LiNaSe (R-3m); DFT (LDA); electron effective mass: 0.24 m_e
Cd2ZnF6 (P-3m1); DFT-PBEsol; electron effective mass: 0.33 m_e
B2NP (Pmn21); EV93; electron effective mass: 0.64 m_e
FeMnNbSn (F-43m); DFT-r2SCAN; electron effective mass: 0.36 m_e